Computed values

HSE06 predicts that LaYMg2Cd4 (P4/mmm) has a bulk elastic modulus of 53 GPa. HSE12s predicts that the (100) surface of Cs2PtH4 (P4_2/mnm) (15.2 Å thick layer) has an E_vac − E_CBM of 1.0 eV.